* Mo3Si in Pm-3n, Ta on Mo's site: PBEsol on r2SCAN geometries (remark: not checked against measurements) solution energy (against bulk Ta and bulk Mo) -0.20 eV
* hexagonal tungsten carbide in P$\bar{6}$m2, no. 187, Ge dopant on a W site (Ge$_{W}$): DFT-r2SCAN (remark: not checked against measurements) solution energy (against bulk Ge and bulk W) 5.70 eV